Simulation summary

monoclinic KrF3 (P21/c, No. 14), at 1 gigapascals by GW (G0W0@PBEsol) → calculated E_gap 6.14 eV
trigonal MgHgCdS3 (P3m1, No. 156), same cell size and shape as MgHgZnS3 by GGA-PBEsol → hole conductivity effective mass (directional harmonic mean) 0.290 m₀
orthorhombic La5Sb4As (Immm, No. 71) by SevenNet-0 (machine-learned potential) → VRH shear modulus G 21.46 GPa, E_VRH 56.43 GPa, ν_VRH 0.315, isotropic aggregate VP 3.596 km/s, speed of sound (shear waves, polycrystal) 1.869 km/s, Debye temperature derived from elastic moduli 192.3 K
tetragonal V4FeTe4 (I4/m, No. 87) by GGA-PBEsol → E_form -0.29 eV per atom